{"formula": "orthorhombic aluminum orthoarsenate (AlAsO4)", "sg": "Cmmm", "case": "temperature: 300", "xc": "Boltzmann equation in r²SCAN", "average lattice thermal conductivity at 300 K from the Boltzmann transport equation with r2SCAN [W m⁻¹ K⁻¹]": 48.20, "minimum over directions of the r2SCAN lattice thermal conductivity (LTC) at 300 K [W m⁻¹ K⁻¹]": 26.2, "ratio of maximum to minimum directional lattice thermal conductivity at 300 K from the Boltzmann transport equation with the r2SCAN functional": 2.56, "mean relative phonon linewidth at 300 K (BTE, r2SCAN) [%]": 0.81, "r2SCAN BTE coherent share of κ_lat at 300 K [%]": 0.68}
{"formula": "Na5Ba4SrMg5Ga5Se20", "sg": "P1", "xc": "r2SCAN", "optical permittivity ε_opt": 4.97, "frequency of the softest optical mode at the Brillouin-zone center [1/cm]": 27, "highest Γ-point phonon frequency including LO–TO splitting [1/cm]": 339, "average polar-mode frequency ⟨ω⟩ [1/cm]": 70}
{"formula": "monoclinic LiHgTiNbO6", "sg": "Pc", "xc": "HSE06", "cell volume per atom [Å3/atom]": 11.3}
{"formula": "Na6LiSc14As7S14", "sg": "P-3", "case": "(3-1-22) surface", "xc": "r²SCAN+rVV10", "IP [eV]": 4.48}
{"formula": "Al2Ti2GeO9", "sg": "C2/c", "xc": "r2SCAN", "density ρ [g/cm3]": 4.59, "formation energy ΔEcp relative to the most competing phases [meV atom⁻¹]": 63, "cohesive energy of the solid [eV atom⁻¹]": 6.21}
{"formula": "triclinic TlHg3Cd3SnAs3Se12", "sg": "P1", "xc": "r²SCAN+rVV10", "density ρ [g/cm3]": 6.07, "formation energy ΔEcp relative to the most competing phases [meV atom⁻¹]": 28, "cohesive energy of the solid [eV atom⁻¹]": 2.69}
{"formula": "tetragonal LiZn2GaO4(101) slab", "sg": "I-42m", "xc": "r2SCAN", "E_surf [J/m2]": 1.32}
{"formula": "tetragonal Ba3CaRh4Ge4H4", "sg": "P4/mmm", "xc": "r2SCAN", "net magnetization [μB per atom]": 0.00}
{"formula": "hexagonal BaPt3Zn2(11-21) slab", "sg": "P6/mmm", "xc": "r2SCAN", "E_surf [J/m2]": 1.16}
{"formula": "Mg2InSbTe2", "sg": "Pmn21", "xc": "r²SCAN+rVV10", "ΔEf [eV atom⁻¹]": -0.72}
{"formula": "monoclinic chromium orthoniobate (CrNbO4)", "sg": "P2/c", "case": "(11-1) surface", "xc": "r2SCAN", "IP [eV]": 6.29}
{"formula": "tetragonal Mg6Pd3Sn", "sg": "P4/mmm", "xc": "r2SCAN", "bulk modulus K [GPa]": 58}
{"formula": "SrAg4Au", "sg": "P-6m2", "case": "(11-21) surface", "xc": "r2SCAN", "E_surf [J/m2]": 0.84}
{"formula": "Sr4TiMo3O12", "sg": "P4/mmm", "case": "(001) surface", "xc": "r2SCAN", "E_surf [J/m2]": 1.27}
{"formula": "monoclinic AgAlTeS", "sg": "Cc", "xc": "r²SCAN+rVV10", "density ρ [g/cm3]": 4.85, "formation energy ΔEcp relative to the most competing phases [meV atom⁻¹]": 61, "cohesive energy of the solid [eV atom⁻¹]": 3.74}
{"formula": "MgCd5Si6P12", "sg": "Pc", "xc": "HSEsol", "computed band gap [eV]": 2.29}